Calculated properties

According to a calculation of effective masses (r2SCAN on HSE06's structure, without spin-orbit coupling), BaLa2MgO5 in Immm has a hole mass in the lightest direction of 2.78 mₑ, a hole mass in the heaviest direction of 3.68 mₑ, a holes' distance to the next band at their edge of 0.46 eV, an electrons' least distance to the next band, among the states near their edge of 1.83 eV, a holes' least distance to the next band, among the states near their edge of 0.17 eV and a distance from the electrons' edge to the other spin's of 0.00 eV.
According to r2SCAN+rVV10, Ca2HfP2Br2 in R-3m, no. 166 has a hole mass in the lightest direction of 0.20 mₑ, a density-of-states mass of the holes of 1.07 mₑ, a holes' distance to the next band at their edge of 0.00 eV, a holes' least distance to the next band, among the states near their edge of 0.00 eV and a distance from the holes' edge to the other spin's of 0.00 eV.
According to r2SCAN+D4, ZrNBr in Pmmn, no. 59 has a hole mass in the lightest direction of 0.41 mₑ, a hole mass in the heaviest direction of 14.77 mₑ, a holes' distance to the next band at their edge of 0.50 eV and a mean electron mass within the layers of 0.35 mₑ.
At the a calculation of effective masses (r2SCAN on HSE06+D3's structure, without spin-orbit coupling) level, NaZnP in Pnma shows a hole mass in the lightest direction of 0.72 mₑ, a hole mass in the heaviest direction of 0.91 mₑ, a holes' distance to the next band at their edge of 0.02 eV, an electrons' least distance to the next band, among the states near their edge of 0.00 eV, a holes' least distance to the next band, among the states near their edge of 0.00 eV and a mean mass of the heavier carrier in r2SCAN of 0.79 mₑ.
According to a calculation of effective masses (r2SCAN on HSE06's structure, without spin-orbit coupling), In4GeSiS4 in P3m1 has a hole mass in the lightest direction of 0.41 mₑ, a hole mass in the heaviest direction of 2.78 mₑ, a holes' distance to the next band at their edge of 0.00 eV, an electrons' least distance to the next band, among the states near their edge of 0.24 eV, a holes' least distance to the next band, among the states near their edge of 0.00 eV and a distance from the electrons' edge to the other spin's of 0.00 eV.
According to a calculation of effective masses (r2SCAN on HSE06+D3's structure, without spin-orbit coupling), NaCdAs in Pnma, no. 62 has a hole mass in the lightest direction of 0.29 mₑ, a hole mass in the heaviest direction of 0.98 mₑ, a holes' distance to the next band at their edge of 0.05 eV, an electrons' least distance to the next band, among the states near their edge of 0.38 eV, a holes' least distance to the next band, among the states near their edge of 0.00 eV and a mean mass of the heavier carrier in r2SCAN of 0.53 mₑ.
At the a calculation of effective masses (r2SCAN on HSE06's structure, without spin-orbit coupling) level, GaAlSb2 in I-42d, no. 122 shows a hole mass in the lightest direction of 0.33 mₑ, a hole mass in the heaviest direction of 0.33 mₑ, a holes' distance to the next band at their edge of 0.01 eV, an electrons' least distance to the next band, among the states near their edge of 0.00 eV, a holes' least distance to the next band, among the states near their edge of 0.00 eV and a mean mass of the heavier carrier in r2SCAN of 0.33 mₑ.
At the a calculation of effective masses (r2SCAN on HSE06+D3's structure, without spin-orbit coupling) level, GaSeBr in R3m, no. 160 shows a hole mass in the lightest direction of 0.97 mₑ, a hole mass in the heaviest direction of 4.31 mₑ, a holes' distance to the next band at their edge of 0.00 eV, an electrons' least distance to the next band, among the states near their edge of 3.35 eV and a holes' least distance to the next band, among the states near their edge of 0.00 eV.
According to a calculation of effective masses (r2SCAN on HSE06's structure, without spin-orbit coupling), Ba2CdWO6 in I4/m, no. 87 has a hole mass in the lightest direction of 0.99 mₑ, a hole mass in the heaviest direction of 1.02 mₑ, a holes' distance to the next band at their edge of 0.34 eV, an electrons' least distance to the next band, among the states near their edge of 0.42 eV, a holes' least distance to the next band, among the states near their edge of 0.00 eV and a distance from the electrons' edge to the other spin's of 0.00 eV.
According to a calculation of effective masses (r2SCAN on HSE06's structure, without spin-orbit coupling), Sn2SeS in Pmc2_1, no. 26 has a hole mass in the lightest direction of 0.32 mₑ, a hole mass in the heaviest direction of 1.10 mₑ, a holes' distance to the next band at their edge of 0.54 eV, an electrons' least distance to the next band, among the states near their edge of 0.49 eV, a holes' least distance to the next band, among the states near their edge of 0.27 eV and a distance from the electrons' edge to the other spin's of 0.00 eV.
According to a calculation of effective masses (r2SCAN on HSE06's structure, without spin-orbit coupling), BN in R3m, no. 160 has a hole mass in the lightest direction of 0.66 mₑ, a hole mass in the heaviest direction of 38.63 mₑ, a holes' distance to the next band at their edge of 3.00 eV, a least vertical distance from the electrons' band to the next, near its edge, in r2SCAN of 5.00 eV and a holes' least distance to the next band, among the states near their edge of 3.00 eV.
According to a calculation of effective masses (r2SCAN on HSE06's structure, without spin-orbit coupling), HfSnO4 in P2/c, no. 13 has a hole mass in the lightest direction of 2.41 mₑ, a hole mass in the heaviest direction of 3.26 mₑ, a holes' distance to the next band at their edge of 0.24 eV, an electrons' least distance to the next band, among the states near their edge of 1.11 eV and a holes' least distance to the next band, among the states near their edge of 0.00 eV.
According to a calculation of effective masses (r2SCAN on HSE06's structure, without spin-orbit coupling), YGaTeO6 in P312 has a hole mass in the lightest direction of 4.05 mₑ, a hole mass in the heaviest direction of 8.77 mₑ, a holes' distance to the next band at their edge of 0.30 eV, an electrons' least distance to the next band, among the states near their edge of 2.90 eV and a holes' least distance to the next band, among the states near their edge of 0.00 eV.
At the a calculation of effective masses (r2SCAN on HSE06's structure, without spin-orbit coupling) level, YGeSbO6 in Cm, no. 8 shows a hole mass in the lightest direction of 1.63 mₑ, a hole mass in the heaviest direction of 14.47 mₑ, a holes' distance to the next band at their edge of 0.43 eV, an electrons' least distance to the next band, among the states near their edge of 2.26 eV and a holes' least distance to the next band, among the states near their edge of 0.14 eV.
At the a calculation of effective masses (r2SCAN on HSE06's structure, without spin-orbit coupling) level, YBi(AsO4)2 in I-4m2 shows a hole mass in the lightest direction of 0.52 mₑ, a hole mass in the heaviest direction of 9.61 mₑ, a holes' distance to the next band at their edge of 1.24 eV, an electrons' least distance to the next band, among the states near their edge of 1.57 eV and a holes' least distance to the next band, among the states near their edge of 1.10 eV.
At the a calculation of effective masses (r2SCAN on HSE06's structure, without spin-orbit coupling) level, NaSi2N3 in Imm2, no. 44 shows a hole mass in the lightest direction of 0.52 mₑ, a hole mass in the heaviest direction of 18.05 mₑ, a holes' distance to the next band at their edge of 1.62 eV, an electrons' least distance to the next band, among the states near their edge of 0.14 eV and a holes' least distance to the next band, among the states near their edge of 1.32 eV.